Calculations on an Au(111)/La₂Zr₂O₇(110) stack with r2SCAN+rVV10 (remark: this method failed a lab check: work of separation) yield a work of separation of 0.62 J/m².
Calculations on an YB₂(11-20)/PbS(100) stack with r2SCAN+rVV10 (remark: this method failed a lab check: work of separation) yield a work of separation of 1.75 J/m².